DFT results

Compound, Symmetry, System, Theory, Remark, Result
reaction of [TiO(C2H4O2)(H2O)4]²⁺ with C2H4O2 in water to give [TiO(C2H4O2)2(H2O)3]²⁺ and H2O, -, "ligand, in any protonation state: acetate", LC-ωPBE-D3(BJ)/SMD//B3LYP-D4 with no outer waters, "not checked against measurements, and ωB97M-V/SMD's mean absolute error on binding constants is 9.3 log units", log_10 K (25 °C) -3.0
4-formula-unit SrTiO3 perovskite supercell with 1 Na substituted for Sr and 1 F for O, -, "lowest arrangement found, stress-free, space group Cm, pseudocubic axes a ≤ b ≤ c", LDA, "the same calculation in r2SCAN+rVV10 missed its lab check; the cell is polar, so this may be a frozen ferroelectric's response; omits the quantum motion that keeps real SrTiO3 non-polar", proportion of the ionic dielectric response along a arising from the soft phonon 0.14
otherwise H-terminated diamond (110) surface, -, "reaction B(CH3)3(g) → B(CH3)2* + CH3* (dissociative adsorption) at two bonded surface atoms (bare C and bare C), 1.07 nm² cell", rev-vdW-DF2//r²SCAN+rVV10, r2SCAN+rVV10 missed its lab check on barriers; a higher saddle may lie on the way, "activation barrier from the adsorbed state 1.21 eV; TS energy vs. separated reactants 0.79 eV; reverse barrier height Eb,rev 1.44 eV; ΔE‡_overall, largest rise from any state to a subsequent one 1.21 eV"
the reaction Rh(acac)(cod)* → Rh(cyclo[CH2CH2CHCHCH2CHCHCH])(acac)* + H* on Rh(111) precovered with 5.7 CO per nm², -, "1.57 nm² cell, acac: acetylacetonate, cod: 1,5-cyclooctadiene", rev-vdW-DF2, -, "stretched C-H bond length in the TS geometry (bond breaking) 1.57 Å; absolute value of the transition-state imaginary frequency, frozen slab 908 cm⁻¹; total net Bader charge of the adsorbed species in the TS geometry 0.08 e; zero-point energy correction to the forward activation energy -0.18 eV"
hydroxylated bixbyite In2O3(111) with 3.4×10¹⁴ cm⁻² bridging OH groups, -, "reaction O-SnI3* + H2O → O-SnI2(OH)* + HI (co-reactant's ligand exchange; following O-H* + SnI4 → O-SnI3* + HI; the grafted Sn is bonded to one O and one OH of the surface), 1.78 nm² cell", rev-vdW-DF2//r²SCAN+rVV10, not checked against measurements, "E_ads before reaction (negative = bound) -0.93 eV; reaction energy from separated reactants to separated products 0.75 eV; ΔE_rxn from the separated reactants to the adsorbed products, prior to desorption 0.35 eV; energy cost of desorbing the gaseous product from the surface 0.40 eV"
HfZrO4, Pc, "F on O's site next to Ta on Hf's site, polar orthorhombic phase, Hf and Zr in alternate (001) planes, charge -2, on the O site with 2 Hf at 2.13 to 2.25 Å and 2 Zr at 2.13 to 2.26 Å, atom: F with 2 Zr at 2.15 to 2.35 Å, 1 Hf at 2.18 Å and 6 O at 2.46 to 2.78 Å, part of the defect", r²SCAN ΔSCF, "such values missed their lab check, which had only other elements", F 1s XPS chemical shift vs. F on the O site (q = +1) -0.70 eV; initial-state contribution to the F 1s core-level shift relative to substitutional F on the O site in charge state +1 -0.67 eV; final-state component of the F 1s CLS (vs. F_O with q = +1) -0.03 eV
bare (110)-oriented Mo, -, "band of the Si-F stretch of F bonded to Si (one mode per cell) at the reacting site before the step F* + SiF3* → SiF4 (earlier: SiF4 dissociates at its bond to F), 1.1 nm² cell", PBEsol, not checked against measurements, IR intensity per cell from the dynamic dipole normal to the surface 85 km/mol
Al(111) (clean surface), -, "ordered monolayer of the alkyne C14H26 (R-C≡CH → RCC* + ½ H2, R = dodecyl), 4.15 molecules per nm², 2 per cell", BEEF-vdW on rev-vdW-DF2 geometries, this kind of calculation missed its lab check; such changes were mostly too negative; a thicker slab binds a little more weakly, Φ_coated − Φ_uncoated -1.32 eV
GaAl3P4, P-43m, "interstitial Si, an ordered alloy", HSE06, a lower state may be missing; the guest may have taken a host atom's site; this method missed its lab check, max. stable charge state q 4 e
SiHCl3* → SiHCl2* + Cl* on Co-precovered Co/Si-terminated CoSi(100) (20.5 Co/nm²), -, 1.17 nm² cell, rev-vdW-DF2, this method missed its lab check on clean surfaces' barriers; it binds differently on the clean surface; further bonds break past the saddle, "change in apparent activation energy relative to the clean surface, both measured from the gas phase 0.62 eV"
Si3Ge (space group P-4m2) in which Te replaces 3.12% of the Ge atoms (3.8×10²⁰ cm⁻³), -, "ordered alloy, periodic array of neutral dopants, at the undoped r2SCAN lattice, no spin-orbit coupling", LAK on r²SCAN geometries, not checked against measurements, "change in VBM energy due to doping, with the host atom cores as reference -0.039 eV; unfolded weight at the valence band edge Ev 99 %; Te contribution to the valence band maximum 1.0 %; dopant-induced CB edge shift (host-core reference) -0.283 eV; Bloch character retained by the conduction band edge 64 %; tellurium character of the conduction band edge 12 %"
adsorbate-free Co (0001) facet, -, "C atom (bonded to 2 H and 2 C; one of 2 alike) of intact adsorbed butanal, coverage 1.19 per nm²", PBEsol ΔSCF on r²SCAN+rVV10 geometries, "its lab check passed, but had no case like this; the hole is probably overscreened in this small cell; a charge-transfer final state, so the main line may lie higher", BE(C 1s) relative to the Fermi edge with single-line experimental calibration 284.92 eV
amorphous HfO2 with 6.7 OH per nm², -, "C atom (in a molecule with no bond to the surface; bonded to 2 C; one of 2 alike) of intact adsorbed 3-hexyne, coverage 0.84 per nm²", HSE06 ΔSCF on r²SCAN+rVV10 geometries, "not checked against measurements; one small patch, and a learned potential made the glass", core-level C 1s binding-energy shift (relative to C bonded to 2 C in gaseous hexyne) -0.66 eV
Ir, Fm-3m, "cleavage through a sheet of Ga on Ir sites in the (111) plane, 3.91 Ga per nm² or 1 per 4 primitive cells of the plane, neutral cell, cut between atomic planes 2.22 Å apart, with Ga in the crystal before cleaving", r2SCAN, -, q_Bader(Ga) 0.97 e; minimum Ga-Ir distance 2.72 Å; expansion perpendicular to the sheet 0.02 Å
protonolysis reaction Nb(OH)F4(g) + H2O(g) → Nb(OH)2F3(g) + HF(g), -, -, transition-state theory with Eckart tunneling on ωB97M-V//ωB97X-D3(BJ), this method missed its lab check on rates, log10 of the high-pressure-limit rate constant (cm³ molecule⁻¹ s⁻¹) at 100 °C -15.2; log10 of the high-pressure-limit rate constant (cm³ molecule⁻¹ s⁻¹) at 200 °C -14.9; log10 of the high-pressure-limit rate constant (cm³ molecule⁻¹ s⁻¹) at 300 °C -14.7; log10 of the high-pressure-limit rate constant (cm³ molecule⁻¹ s⁻¹) at 400 °C -14.5
alpha-Al2O3, R-3c, "La on Al's site next to Zn on Al's site, charge 0, spin 1/2, about C1 symmetry, nucleus: Al with 6 O at 1.85 to 1.98 Å, 1.85 Å from the atom with the most spin", HSE06, the isotropic part lacks core polarization, isotropic hyperfine parameter a for ²⁷Al -14.5 MHz; axial part b of the aluminum-27 hyperfine interaction (A∥ = A_iso + 2b) 0.79 MHz